Simulation summary

PBEsol run on NbMoCN (Pmn21, #31) finished: DOS within ~0.4 eV of EF = 0.365 states/eV per atom
PBEsol run on Si8C5Ge3 (Pm), at 5 GPa finished: DOS within ~0.4 eV of EF = 0.187 states/eV per atom
PBEsol run on CrNbN2 (P4/mmm, #123), FM state finished: DOS within ~0.4 eV of EF = 0.466 states/eV per atom, spin polarisation in the vicinity of the Fermi level = 2.85 %, highest spin magnetic moment among all atomic sites = 2.346 μ_B
PBE run on TiV4Si3 (I4/mcm, #140), (001) in-plane biaxial strain of -3% (remark: doubtful: the average over energy may be far from the value at the Fermi level itself, and can even change the other way) finished: DOS within ~0.4 eV of EF = 0.868 states/eV per atom
LDA run on RhCoAs (Pnma, #62) finished: DOS within ~0.4 eV of EF = 0.888 states/eV per atom, highest spin magnetic moment among all atomic sites = 0.000 μ_B
PBE run on Al3InN2As2 (P3m1, #156), ordered, space group P3m1, 22% unlike pairs finished: DOS within ~0.4 eV of EF = 0.098 states/eV per atom
PBEsol run on NaLiMn4S8 (F-43m, #216) (remark: doubtful) finished: DOS within ~0.4 eV of EF = 0.491 states/eV per atom, spin polarisation in the vicinity of the Fermi level = -84.68 %
PBE run on FeNbS4 (Cmmm, #65) finished: DOS within ~0.4 eV of EF = 0.681 states/eV per atom, highest spin magnetic moment among all atomic sites = 1.206 μ_B